Calculated properties

* thermal ALD of Cu on Cu(111) from [CuI]3, then chd, doses: 10 Pa for 2 s then 100 Pa for 10 s, with 5 s purges, chd: 1,3-cyclohexadiene: a mean-field microkinetic model on optB88-vdW//rev-vdW-DF2 (worse than guessing on published processes) (remark: this model missed its lab check; growth may be false or begin too cold, as the functionals may put it too far downhill; unlimited, CVD-like growth from an endless supply of gas) net GPC (Cu, 300 °C) 0.19 atoms/nm², net GPC (Cu, 400 °C) 4.1 atoms/nm²